Calculated properties

According to HSE, a Nb2Te3O11(011) slab [P21212, No. 18] (terminated by O (out of TeO2), with O, O, Te, O, TeO (out of TeO2) and O beneath, from the bulk band edges) has an ionisation energy of 7.95 eV.